compound, theory, remark, charge-neutral formation energy with respect to bcc molybdenum and bcc tungsten [eV]
substitutional molybdenum on the tungsten sublattice of an unsupported 2H-WSe2 monolayer at 2% tensile biaxial strain, r²SCAN+rVV10, not checked against measurements, -0.45